Formula, Space group, Theory, Remark, Result
Ge1 Ti5, "P2₁/m, monoclinic", r2SCAN, the magnetic order is undecided, maximum local magnetic moment 0.67 μB; saturation magnetic polarisation J_s 0.00 T; Fermi-level spin polarization magnitude 0.00 %
ordered FeGe₀.₂Si₀.₈, "P3̄m1, trigonal", r2SCAN, -, maximum local magnetic moment 1.56 μB; saturation magnetic polarisation J_s 0.00 T; Fermi-level spin polarization magnitude 0.00 %; energy by which FM order is favored over the best competing order -68 meV per magnetic atom